Simulation summary

Formula  Symmetry  Method  Result
Pb₂SnZn₆Sc₆  C2/m, No. 12  SevenNet-l3i5 (machine-learned potential)  Hill-averaged shear modulus GH 25.12 GPa; Hill-averaged Young's modulus 67.91 GPa; νH 0.352; polycrystalline longitudinal sound velocity 4.047 km s⁻¹; polycrystalline shear wave velocity 1.935 km s⁻¹; Debye temperature ΘD from the average sound velocity 239.8 K
ScSiS₃  P-31m, No. 162  LDA  Hill-averaged shear modulus GH 24.23 GPa; Hill-averaged Young's modulus 60.41 GPa; C11 130.0 GPa; C12 30.48 GPa; C13 11.40 GPa
Ga₂LiPSe₂  I-4m2, No. 119  PET-OMAD-S (machine-learned potential)  Hill-averaged shear modulus GH 21.10 GPa; Hill-averaged Young's modulus 55.20 GPa; C11 102.3 GPa; C12 16.88 GPa; C13 33.10 GPa; C33 64.81 GPa
Pd₂RuSi₄  R-3m, No. 166  MACE-MPA-0 (machine-learned potential)  Hill-averaged shear modulus GH 21.27 GPa; Hill-averaged Young's modulus 60.90 GPa; C11 146.8 GPa; C12 144.4 GPa; C13 126.5 GPa; C33 283.7 GPa